Simulation summary

Q: What does EAM (force field) give for MoPt5 [P-62m, #189]?
A: The B0 is 241 GPa.